| Crystal | System | Method | Remark | Result |
|---|---|---|---|---|
| second transition state in the aqueous cleavage of the Si-C bond of Si(OH)3-CH2Si(OH)3 (a cluster model of SiC or SiCO) by HF2⁻ | 3 further explicit waters, etchant at 1 mol/L, associative path; at this point: Si-C breaks and H transfer | B3LYP-D4/C-PCM | - | Si(central)–C(leaving) bond length 2.894 Å; magnitude of the unstable-mode frequency 224 cm-1 |
| exchange reaction SiH(CH3)3(g) + GeH4(g) → SiH2(CH3)2(g) + GeH3CH3(g) | - | ωB97X-D3(BJ) | - | length of the reacting Si–C bond in the first reactant 1.87 Å; BO_Mayer(Si–C) of the reacting bond in reactant 1 1.11; Hirshfeld charge q_Si in reactant 1 0.36 e; length of the reacting Ge–H bond in the second reactant 1.53 Å; Ge-H Mayer BO (reacting bond, reactant 2) 0.96; Hirshfeld atomic charge q(Ge) in the second reactant 0.24 e |
| transition structure for the gas-phase insertion reaction between SiH(CH3)3 and SiF2 to give CH3SiH(CH3)SiF2CH3 | on the singlet potential energy surface | ωB97X-D3(BJ) | - | length of the breaking Si–C bond 2.25 Å; Si-C Mayer bond order (breaking bond) 0.49; Si–Si distance of the bond being formed 2.35 Å; Mayer bond index of the incipient Si–Si bond 0.79; forming Si–C bond length 2.11 Å; Mayer bond order of the developing silicon–carbon bond 0.67 |
| the transition state of the gas-phase silylation Ni(CH2CHCH2)Cp + Si2Cl6 → Ni(SiCl3)Cp + SiCl3CH2CHCH2 | singlet path, step 1 of 2 | ωB97X-D3(BJ) | - | d(Si–C) for the bond formed by the reaction 3.39 Å; silicon-carbon bond order from Mayer analysis for the bond that the reaction forms 0.00 |
| intermediate in the aqueous cleavage of the Si-C bond of SiF3-CH2NH2 (a cluster model of a low-k film, as made or after a plasma) by acid hydrolysis with H3O⁺ | 3 further explicit waters, etchant at 1 mol/L, associative path; at this point: adduct | B3LYP-D4/C-PCM | - | Si(central)–C(leaving) bond length 1.921 Å |
| first transition state in the aqueous cleavage of the Si-C bond of Si(OH)F2-CH3 (a cluster model of a low-k organosilicate) by two HF | 3 further explicit waters, etchant at 1 mol/L, its parts already together, associative path; at this point: 2 Si-F bonds form and 3 H transfers | B3LYP-D4/C-PCM | a structure keeps a stray imaginary mode | Si(central)–C(leaving) bond length 1.884 Å; magnitude of the unstable-mode frequency 202 cm-1 |
| the second intermediate in the aqueous cleavage of the Si-C bond of SiF3-C(SiH3)3 (a cluster model of SiC or SiCO) by HF2⁻ | 3 further explicit waters, etchant at 1 mol/L, associative path; at this point: adduct | B3LYP-D4/C-PCM | - | Si(central)–C(leaving) bond length 1.982 Å |
| the second transition state in the aqueous oxidation of the Si-C bond of Si(OSiH3)2(OH)-CH3 (a cluster model of a low-k organosilicate) by H2O2 | 3 further explicit waters, etchant at 1 mol/L, multistep oxidation; at this point: C-O forms, Si-C breaks, O-O breaks and H transfer | B3LYP-D4/C-PCM | - | Si(central)–C(leaving) bond length 1.978 Å; magnitude of the unstable-mode frequency 539 cm-1 |
| product complex of the gas-phase reaction Al(CH3CH(CH3)O)(CH3)2 + Si(OH)3(Si(OH)3) → Al(CH3CH(CH3)O)(Si(OH)3)(CH3) + Si(OH)3(CH3) | singlet; second reactant: a molecular model of an oxygen vacancy, which is an Si-Si bond; surface modeled: silica | ωB97X-D3(BJ) | - | d(Si–C) for the bond formed by the reaction 1.84 Å; silicon-carbon bond order from Mayer analysis for the bond that the reaction forms 1.22 |
| second transition state in the aqueous cleavage of the Si-C bond of SiF3-CF3 (a cluster model of a low-k film, as made or after a plasma) by HF | 3 further explicit waters, etchant at 1 mol/L, associative path; at this point: Si-O forms, Si-C breaks and H transfer | B3LYP-D4/C-PCM | - | Si(central)–C(leaving) bond length 2.765 Å; magnitude of the unstable-mode frequency 184 cm-1 |
| transition state of the gas-phase reaction HfCp2Cl2 + cyclo[NHSiH2NHSiH2] → Hf(NHSiH2NHSiH2(cyclo[CHCHCHCHCH]))CpCl2 | singlet path; second reactant: a molecular model of a silazane ring of two Si; surface modeled: silicon nitride | ωB97X-D3(BJ) | another of the model's groups binds in the highest saddle, which may lie too low | forming Si–C bond length 2.39 Å; Mayer bond order of the developing silicon–carbon bond 0.31 |
| exchange reaction SiHCl3(g) + In(CH3)3(g) → SiHCl2CH3(g) + In(CH3)2Cl(g) | - | ωB97X-D3(BJ) | - | Si-C bond length in the first product (bond formed by the reaction) 1.85 Å; Mayer bond order of the first product's new silicon–carbon bond 1.15; first product's Hirshfeld charge on silicon 0.36 e; length of the newly formed In–Cl bond in the second product 2.36 Å; Mayer bond index for the In-Cl bond formed in the second product 0.92; Hirshfeld atomic charge of In in the second reaction product 0.62 e |
| first transition state in the aqueous oxidation of the Si-C bond of Si(OSiH3)(OH)2-CH3 (a cluster model of a low-k organosilicate) by peracetic acid | 3 further explicit waters, etchant at 1 mol/L, multistep oxidation; at this point: Si-O forms and 4 H transfers | B3LYP-D4/C-PCM | - | Si(central)–C(leaving) bond length 1.853 Å; magnitude of the unstable-mode frequency 100 cm-1; forming Si–O bond distance 2.337 Å; angle between the incoming and leaving groups at the reaction center 87 ° |
| intermediate in the aqueous cleavage of the Si-C bond of Si(OH)-CH2 at a corner of the cage Si4(CH2)6, whose other corners bear H (a cluster model of SiC) by OH⁻ | 3 further explicit waters, etchant at 1 mol/L, associative path; at this point: adduct | B3LYP-D4/C-PCM | - | Si(central)–C(leaving) bond length 1.908 Å |
| second saddle point for aqueous scission of the Si-C bond in Si(OH)F2-CH3 by the NH2O⁻ anion (low-k SiCOH cluster model) | 3 further explicit waters, etchant at 1 mol/L, associative path; at this point: Si-C breaks and H transfer | B3LYP-D4/C-PCM | - | Si(central)–C(leaving) bond length 2.315 Å; magnitude of the unstable-mode frequency 1168 cm-1 |
| transition state of the gas-phase protolysis Si(CH3)2(N(CH3)2)(NH2) + NH3 → Si(CH3)(N(CH3)2)(NH2)2 + CH4 | on the singlet potential energy surface | ωB97X-D3(BJ) | - | length of the breaking Si–C bond 2.42 Å; Si-C Mayer bond order (breaking bond) 0.54; length of the breaking H–N bond 1.15 Å; H-N Mayer bond order (breaking bond) 0.60; forming Si–N bond length 1.88 Å; Mayer bond order of the developing silicon–nitrogen bond 0.72 |
| the gas-phase protolysis SiHCl(CH3)2 + HCl → SiHCl2CH3 + CH4 | - | ωB97X-D3(BJ) | - | length of the reacting Si–C bond in the first reactant 1.86 Å; BO_Mayer(Si–C) of the reacting bond in reactant 1 1.13; Hirshfeld charge q_Si in reactant 1 0.37 e; length of the reacting H–Cl bond in the second reactant 1.28 Å; H-Cl Mayer BO (reacting bond, reactant 2) 0.99 |
| the transition state of the gas-phase ligand exchange Ni(CH2CHCH2)Cp + SiH2I2 → NiCpI + SiH2ICH2CHCH2 | singlet path, step 1 of 2 | ωB97X-D3(BJ) | - | d(Si–C) for the bond formed by the reaction 3.18 Å; silicon-carbon bond order from Mayer analysis for the bond that the reaction forms 0.08 |
| initial complex of Al(CH3)2Cl with SiCl(CH3)3 on the gas-phase ligand-exchange pathway to Al(CH3)Cl2 + Si(CH3)4 | multiplicity = 1 | ωB97X-D3(BJ) | - | d(Si–C) for the bond formed by the reaction 4.45 Å; silicon-carbon bond order from Mayer analysis for the bond that the reaction forms 0.00 |
| intermediate in the aqueous cleavage of the Si-C bond of Si(OSiH3)(OH)2-CH3 (a cluster model of a low-k organosilicate) by water (helped by ethylenediamine) | 3 further explicit waters, etchant at 1 mol/L, associative path; at this point: adduct | B3LYP-D4/C-PCM | - | Si(central)–C(leaving) bond length 1.883 Å |
| the transition state of the gas-phase ligand exchange In(CH3)3 + SiF4 → In(CH3)2F + SiF3CH3 | singlet path | ωB97X-D3(BJ) | - | forming Si–C bond length 2.35 Å; Mayer bond order of the developing silicon–carbon bond 0.51 |